Computed values

| Crystal | Symmetry | System | Method | Remark | Result |
|---|---|---|---|---|---|
| cubic Y2O3 | Ia-3 | Si on Y's site next to Si on Y's site, charge +1, spin 1/2, on the Y site with 6 O at a mean 2.28 Å and the Y site with 6 O at a mean 2.28 Å, about C1 symmetry, nucleus: Si with 4 O at 1.65 to 1.70 Å, part of the defect, 3.63 Å from the atom with the most spin | r2SCAN on HSE06 geometries | this charge is never the stable one; the isotropic part lacks core polarization | isotropic ²⁹Si hyperfine coupling a -2.46 MHz; axial ²⁹Si hyperfine coupling b (A∥ = a + 2b) -0.17 MHz |
| MgCl<sub>2</sub> (10-14) surface | - | ligand transfer Cl* + Htfac → tfac* + HCl (tfac = trifluoroacetylacetonate), which hands tfac to a top Mg atom (originally bonded to 5 Cl), 1.56 nm² cell | rev-vdW-DF2//r2SCAN+rVV10 | not checked against measurements | adsorption energy before reaction (negative if bound) -0.90 eV; reaction energy (from the separated reactants to the separated products) -0.06 eV; reaction energy (from the separated reactants to the adsorbed products, before desorption) 0.17 eV |
| wurtzite AlN | P6<sub>3</sub>mc, #186 | Ga<sub>Al</sub>–N<sub>i</sub>, charge +1, spin 1, about Cs symmetry, nucleus: Al with 4 N at 1.84 to 1.88 Å, 2.62 Å from the atom with the most spin, mean of 2 alike | r2SCAN on HSE06 geometries | the isotropic part lacks core polarization | isotropic ²⁷Al hyperfine coupling a 23.8 MHz; axial ²⁷Al hyperfine coupling b (A∥ = a + 2b) 4.34 MHz |
| corundum (Al<sub>2</sub>O<sub>3</sub>) | - | Ca<sub>Al</sub>–Ca<sub>Al</sub>, charge -1, spin 1/2, about C1 symmetry, nucleus: O with 4 Al at 1.85 to 1.97 Å, 4.96 Å from the atom with the most spin | HSE06 hybrid DFT | - | isotropic ¹⁷O hyperfine coupling a -2.99 MHz; axial ¹⁷O hyperfine coupling b (A∥ = a + 2b) -3.03 MHz; quadrupole coupling eQVzz/h of ¹⁷O 2.34 MHz; field-gradient asymmetry η 0.47; net spin on the atom (in its Voronoi cell) 0.016 electrons; net p spin on the atom (in its PAW sphere) 0.014 electrons |
| non-crystalline GeSe<sub>2</sub> | - | reaction Ge-Se + H2O → Ge-OH + H-Se of one molecule with one Ge-Se bond, lowest found in a search over such bonds | PBE0-D3(BJ) on r2SCAN+rVV10 geometries | barely checked against measurements; a learned potential made the glass; probably about 0.2 eV too low, to judge by coupled cluster on molecules | transition-state energy (relative to the free gas and the empty glass) 0.40 eV |
| 4H-SiC | P6<sub>3</sub>mc, #186 | F<sub>C</sub>–Ge<sub>Si</sub>, 4H polytype, charge -1, C1 symmetry, atom: the defect's F, with 1 Si as neighbours | r2SCAN meta-GGA | - | on-site force constant (stiffest axis, with all other atoms held) 24.4 eV/Å²; on-site force constant (middle axis, with all other atoms held) 7.23 eV/Å²; on-site force constant (softest axis, with all other atoms held) 2.48 eV/Å² |
| monoclinic HfO2 | P21/c | S on O's site next to Ta on Hf's site, charge 0, spin 1/2, on the O site with 3 Hf at a mean 2.08 Å, about C1 symmetry, nucleus: S with 1 Ta at 2.32 Å, 2 Hf at 2.38 to 2.53 Å and 1 O at 2.66 Å, part of the defect, 2.32 Å from the atom with the most spin | HSE06 hybrid DFT | - | net spin on the atom (in its Voronoi cell) 0.031 electrons; net s spin on the atom (in its PAW sphere) -0.002 electrons; net p spin on the atom (in its PAW sphere) -0.007 electrons; net d spin on the atom (in its PAW sphere) 0.010 electrons |
| bare tetragonal SrTiO3(001), SrO-ended | - | ordered monolayer of the amine C4H11N (R-NH2 → RNH2*, R = butyl) | BEEF-vdW on rev-vdW-DF2 geometries | this kind of calculation missed its lab check | packing density with the lowest energy per molecule (out of 3.3 and 4.95) 4.95 molecules/nm² |
| Cu2O | Pn-3m | K migration by the interstitial mechanism, path: the lowest for long-range travel, charge +1 | HSE06 hybrid DFT | a rival form or path lies close; not checked against measurements | lowest principal value of the saddle's elastic dipole less the ground state's orientation average (positive if it expands the crystal) -12.2 eV; middle principal value of the saddle's elastic dipole less the ground state's orientation average (positive if it expands the crystal) -11.6 eV; highest principal value of the saddle's elastic dipole less the ground state's orientation average (positive if it expands the crystal) -5.4 eV |
| α-quartz GeO<sub>2</sub> | P3<sub>1</sub>21, #152 | point defect Se<sub>O</sub> | r2SCAN meta-GGA | a lower state may be missing | unpaired electrons (charge +4) 0.0 |
| Si(100)-(2×1), with one F on each dimer atom | - | etch step (*Si)2SiF2 + Cl2(g) → (*Si)SiClF2 + *SiCl (Cl2 breaking the Si-Si back bond; once the site has reacted with 1 F2), 1.18 nm² cell | transition-state theory on HSE06-D3(BJ)//r2SCAN+rVV10 | r2SCAN+rVV10 missed its lab check on barriers; a lower path may exist; for an etchant aimed at that atom, though a free one may go elsewhere | log10 of the rate of crossing the barrier in s⁻¹ (from the gas at 1 Torr, per free site, 25 °C) -9.2; log10 of the rate of crossing the barrier in s⁻¹ (from the gas at 1 Torr, per free site, 250 °C) -4.2; log10 of the rate of crossing the barrier in s⁻¹ (from the gas at 1 Torr, per free site, 600 °C) -1.4; log10 of the rate constant of crossing the barrier in s⁻¹ (from the adsorbed state, 25 °C) -2.8; log10 of the rate constant of crossing the barrier in s⁻¹ (from the adsorbed state, 250 °C) 3.5 |
| OSG network (SiCOH) of composition Si<sub>30</sub>C<sub>10</sub>O<sub>55</sub>H<sub>30</sub> with a third as many CH3 groups as silicon atoms | - | reaction Si-O + H2S → Si-SH + H-O of one molecule with one Si-O bond, at one 1.62 Å bond picked as typical, with the attacked Si bonded to 4 O, and the leaving O to 2 Si at an angle of 136° to the bond | PBE0-D3(BJ) on r2SCAN+rVV10 geometries | the same calculation in r2SCAN+rVV10 missed its lab check on reaction energies; the glass is a bond-switching model | reaction energy (from the free gas and the empty glass, negative if favourable) 1.21 eV |
| gas-phase reaction Sn(CH<sub>3</sub>)<sub>3</sub>(OH) + H<sub>2</sub>O → Sn(CH<sub>3</sub>)<sub>2</sub>(OH)<sub>2</sub> + CH<sub>4</sub> | - | - | PBE0-D3(BJ)//ωB97X-D3(BJ) | - | reaction enthalpy at 298 K -52.0 kJ/mol |
| amorphous oxide of Ga and Zn in the atomic ratio 2:1 | - | Ga atom (bonded to 5 O; 3.85 Å from the defect) at an O vacancy (charge 0; the missing O was bonded to 2 Ga and 1 Zn; nearest metals Ga at 1.4 Å, Ga at 1.5 Å, Zn at 2.1 Å, Zn at 3.1 Å and Ga at 3.1 Å) | r2SCAN meta-GGA | not checked against measurements; a learned potential made the glass; with the core hole its sign may differ | initial-state Ga 1s binding-energy shift (relative to its element's mean in the defect-free film) 0.10 eV; initial-state Ga 1s binding-energy shift (relative to the same atom without the defect) -0.07 eV |
| first reaction intermediate formed when HF breaks the Ti-O bond of TiF<sub>3</sub>-OTi(OH)<sub>3</sub> (a model cluster for TiO<sub>2</sub>) in water | - | 3 further explicit waters, etchant at 1 mol/L, a path on which the metal first binds the new group; at this point: with the bond whole and a new group other than water on the metal | B3LYP-D4/C-PCM | - | Ti-O distance (bond to the leaving group) 1.799 Å |
| the aqueous oxidation of the Si-As bond of SiF3-AsH2 (a cluster model of arsenic-doped silicon) by HO2⁻ | - | 3 further explicit waters, etchant at 1 mol/L, multistep oxidation | ωB97M-V/SMD//B3LYP-D4 | this method missed its lab check; no saddle was found, so a constrained structure stands in for it; in ωB97M-V/SMD it lies below a neighboring minimum, so is no barrier from that side | Gibbs energy of the first transition state relative to the separated reactants (Si-O forms, 25 °C) 22.0 kJ/mol |